{"compound": "HfO4Sn", "space_group": "#115", "method": "LDA", "CBM effective mass [m_e]": 0.27}
{"compound": "MnZrO3", "space_group": "R-3", "system": "on the lattice of MnTiO3", "method": "GGA-PBEsol", "remark": "doubtful", "CBM effective mass [m_e]": 1.63}